Calculated properties

According to r2SCAN, Cu12Sn3Sb in Pmm2 ((001)-plane biaxial strain: +0.75%) has a longest distance from Cu to its first shell of neighbours of 3.001 Å and a strain normal to the (001) plane of -1.208 %.
According to HSE03, NaMnO2 in P-1 ([001] axis strained by +1%, remaining dimensions unchanged) has a magnetic moment of 0.00 μB/atom.
At the HSE06@PBE level, ordered In0.375Ga0.625N in Pm ((001)-plane biaxial strain: +1%) shows a computed smallest direct gap of 1.837 eV.
At the r2SCAN level, Mg3CdZn4O8 in Pm (remark: doubtful: it includes the strain energy of another functional's geometry) shows a formation energy of -2.02 eV/atom.